Q: What does BEEF-vdW give for Fe on the Al site ($\mathrm{Fe_{Al}}$) (site 3 of 8) in orthorhombic Al$_8$MoTaTi$_2$ in Pmm2, No. 25 (site fraction 1/16) (remark: doubtful: it includes the strain energy of another functional's geometry)?
A: The substitution energy E$_{sub}$ is 0.12 eV.